DFT-HSE06 gives MgIr₃Si₇ (R3̄c) (r2SCAN structure) a specific Sharvin conductance, (0001) plane of 0.265 ×10¹⁵ S/m², a specific Sharvin conductance, (101̄0) plane of 0.282 ×10¹⁵ S/m², a specific Sharvin conductance, (112̄0) plane of 0.282 ×10¹⁵ S/m² and a specific Sharvin conductance, (101̄1) plane of 0.286 ×10¹⁵ S/m².